Simulation summary

We ran DFT (r2SCAN) on an O atom (bonded to 1 In, 1 Ga and 1 Zn at 1.82 to 2.11 Å) in amorphous InGaZnO$_{4}$ generated with a cooling rate of 270 K/ps (quenched structure 8, no defects) (remark: such values missed their lab check; a learned potential made the glass; the sign means little, as η is near 1) and found that its nuclear quadrupole coupling constant C_Q of ¹⁷O is 2.38 MHz and its quadrupolar asymmetry parameter η$_{Q}$ is 0.93.